At the LAK on r2SCAN geometries level, an O atom (bonded to 3 Ga; 3.14 Å from the defect) at interstitial H (charge -1; as H on metal; nearest metals Ga at 1.6 Å, Ga at 3.3 Å, Ga at 3.4 Å, Ga at 3.5 Å and Ga at 3.5 Å) in amorphous gallium zinc oxide with an atomic Ga:Zn ratio of 2:1 (remark: such values missed their lab check; a learned potential made the glass; usually not the lowest form at this charge) shows a ¹⁷O C_Q of 5.67 MHz. According to r2SCAN with semicore states, an O atom (bonded to 1 In and 2 Ga at 1.85 to 2.29 Å) in amorphous indium gallium oxide with an atomic In:Ga ratio of 1:1 (pristine, quenched model 5) (remark: such values missed their lab check; a learned potential made the glass) has a ¹⁷O C_Q of 5.66 MHz. According to LAK on r2SCAN geometries, an O atom (bonded to 2 Ga and 1 Zn; 3.09 Å from the defect) at an O vacancy holding one H (charge +1; as H on metal; the missing O was bonded to 3 Ga; nearest metals Ga at 1.7 Å, Ga at 1.8 Å, Ga at 2.6 Å, Ga at 3.3 Å and Ga at 3.4 Å) in amorphous gallium zinc oxide with an atomic Ga:Zn ratio of 5:1 (remark: such values missed their lab check; a learned potential made the glass; includes a lasting rearrangement of the glass) has a ¹⁷O C_Q of 4.73 MHz. According to HSE06 on r2SCAN geometries, an O atom (bonded to 3 Ga; 3.25 Å from the defect) at interstitial H (charge -1; as a hydroxyl; nearest metals Zn at 2.4 Å, Zn at 2.5 Å, Ga at 2.6 Å, Ga at 2.8 Å and Zn at 3.0 Å) in amorphous gallium zinc oxide with an atomic Ga:Zn ratio of 1:1 (remark: such values missed their lab check; a learned potential made the glass; metals trap two of the electrons; includes a lasting rearrangement of the glass) has a ¹⁷O C_Q of 6.38 MHz. At the r2SCAN meta-GGA level, an O atom (bonded to 3 Ga; 2.96 Å from the defect) at an O vacancy (charge 0; the missing O was bonded to 1 In and 2 Ga; nearest metals Ga at 1.5 Å, In at 1.9 Å, Ga at 2.4 Å, In at 3.2 Å and Ga at 3.6 Å) in amorphous indium gallium oxide with an atomic In:Ga ratio of 1:2 (remark: such values missed their lab check; a learned potential made the glass) shows a ¹⁷O C_Q of 4.46 MHz and an EFG asymmetry parameter η of 0.47. At the r2SCAN meta-GGA level, an O atom (bonded to 2 In and 1 Ga; to 3 In and 1 Ga without the defect; 2.51 Å from the defect) at interstitial H (charge -1; as a hydroxyl; nearest metals Ga at 2.4 Å, Ga at 2.5 Å, In at 2.6 Å, Ga at 2.7 Å and In at 2.9 Å) in amorphous 2:3:1 indium-gallium-zinc oxide (remark: such values missed their lab check; a learned potential made the glass; it may ionize in a larger cell; metals trap two of the electrons, and in HSE06 such forms are almost never as stable as charge +1) shows a ¹⁷O C_Q of 5.24 MHz and an EFG asymmetry parameter η of 0.33. According to HSE06 on r2SCAN geometries, an O atom (bonded to 2 Ga and 2 Zn; 2.86 Å from the defect) at an O vacancy holding one H (charge -1; as H on metal; the missing O was bonded to 1 In and 2 Ga; nearest metals Ga at 1.9 Å, In at 2.0 Å, Ga at 2.5 Å, Zn at 2.7 Å and In at 3.1 Å) in amorphous 1:2:1 indium-gallium-zinc oxide (remark: such values missed their lab check; a learned potential made the glass; metals trap two of the electrons, and in HSE06 such forms are almost never as stable as charge +1; includes a lasting rearrangement of the glass) has a ¹⁷O C_Q of -1.34 MHz. At the LAK on r2SCAN geometries level, an O atom (bonded to 1 In and 2 Ga; 3.90 Å from the defect) at interstitial H (charge -1; as H on metal; nearest metals Zn at 1.6 Å, Ga at 1.8 Å, Ga at 2.4 Å, Ga at 2.8 Å and Ga at 2.9 Å) in amorphous 1:4:1 indium-gallium-zinc oxide (remark: such values missed their lab check; a learned potential made the glass; usually not the lowest form at this charge; includes a lasting rearrangement of the glass) shows a ¹⁷O C_Q of 4.25 MHz. According to LAK on r2SCAN geometries, an O atom (bonded to 2 In and 2 Ga; to 2 In and 1 Ga without the defect; 3.12 Å from the defect) at interstitial H (charge -1; as a hydroxyl; nearest metals Ga at 2.3 Å, Ga at 2.6 Å, In at 2.7 Å, Ga at 2.8 Å and Ga at 3.1 Å) in amorphous indium gallium oxide with an atomic In:Ga ratio of 1:5 (remark: such values missed their lab check; a learned potential made the glass; metals trap two of the electrons, and in HSE06 such forms are almost never as stable as charge +1; the sign means little, as η is near 1) has a ¹⁷O C_Q of 1.75 MHz. According to LAK on r2SCAN geometries, an O atom (bonded to 2 Ga and 1 Zn; 3.32 Å from the defect) at an O vacancy with one H 2.5 Å away (charge -1; as H on metal; the missing O was bonded to 1 Ga and 3 Zn; the metals nearest to the vacant site are Ga at 1.6 Å, Zn at 1.6 Å, Zn at 1.7 Å, Zn at 2.5 Å and Ga at 3.2 Å) in amorphous gallium zinc oxide with an atomic Ga:Zn ratio of 1:5 (remark: such values missed their lab check; a learned potential made the glass; metals trap two of the electrons, and in HSE06 such forms are almost never as stable as charge +1) has a ¹⁷O C_Q of 4.52 MHz. According to HSE06 on r2SCAN geometries, an O atom (bonded to 1 In, 1 Ga and 1 Zn; 3.17 Å from the defect) at an O vacancy holding one H (charge +1; as H on metal; the missing O was bonded to 2 In, 1 Ga and 1 Zn; nearest metals Ga at 1.6 Å, Zn at 2.1 Å, In at 2.4 Å, In at 2.5 Å and Ga at 3.2 Å) in amorphous In-Ga-Zn oxide (In:Ga:Zn = 4:1:1) (remark: such values missed their lab check; a learned potential made the glass) has a ¹⁷O C_Q of 5.40 MHz. At the LAK on r2SCAN geometries level, an O atom (bonded to 2 In and 2 Ga at 2.03 to 2.29 Å) in amorphous In-Ga oxide (In:Ga = 2:1) (defect-free, quenched sample 4) (remark: such values missed their lab check; a learned potential made the glass) shows a ¹⁷O C_Q of 2.56 MHz. According to HSE06 on r2SCAN geometries, an O atom (bonded to 3 In and 1 Zn; 2.38 Å from the defect) at interstitial H (charge -1; as a hydroxyl; nearest metals Zn at 2.6 Å, Zn at 2.6 Å, In at 2.6 Å, In at 2.6 Å and Ga at 2.7 Å) in amorphous In-Ga-Zn oxide (In:Ga:Zn = 5:1:3) (remark: such values missed their lab check; a learned potential made the glass; metals trap two of the electrons, and in HSE06 such forms are almost never as stable as charge +1; includes a lasting rearrangement of the glass) has a ¹⁷O C_Q of -2.13 MHz. At the r2SCAN meta-GGA level, an O atom (neighbours Zn at 1.98 Å (which has 4 O), In at 2.17 Å (5 O), In at 2.21 Å (6 O), In at 2.32 Å (6 O); 2.87 Å from the defect) at interstitial H (charge -1; as H on metal; nearest metals In at 1.8 Å, Zn at 2.2 Å, Zn at 2.5 Å, In at 2.7 Å and In at 3.0 Å) in amorphous indium zinc oxide with an atomic In:Zn ratio of 2:1 (remark: such values missed their lab check; a learned potential made the glass; usually not the lowest form at this charge; includes a lasting rearrangement of the glass; the sign means little, as η is near 1) shows a ¹⁷O C_Q of -2.41 MHz and an EFG asymmetry parameter η of 0.82. At the LAK on r2SCAN geometries level, an O atom (bonded to 1 In and 3 Zn; 3.22 Å from the defect) at an O vacancy (charge 0; the missing O was bonded to 1 In and 3 Zn; nearest metals Zn at 1.7 Å, Zn at 1.7 Å, Zn at 1.7 Å, In at 2.5 Å and In at 3.4 Å) in amorphous In-Zn oxide (In:Zn = 1:5) (remark: such values missed their lab check; a learned potential made the glass) shows a ¹⁷O C_Q of 3.91 MHz. At the HSE06 on r2SCAN geometries level, an O atom (bonded to 1 Ga and 2 Zn; to 1 Ga and 3 Zn without the defect; 1.72 Å from the defect) at interstitial H (charge -1; as a hydroxyl; nearest metals Ga at 2.5 Å, Zn at 2.6 Å, Zn at 2.7 Å, Zn at 2.8 Å and Ga at 2.8 Å) in amorphous gallium zinc oxide with an atomic Ga:Zn ratio of 1:2 (remark: such values missed their lab check; a learned potential made the glass; metals trap two of the electrons, and in HSE06 such forms are almost never as stable as charge +1; the sign means little, as η is near 1) shows a ¹⁷O C_Q of -4.05 MHz.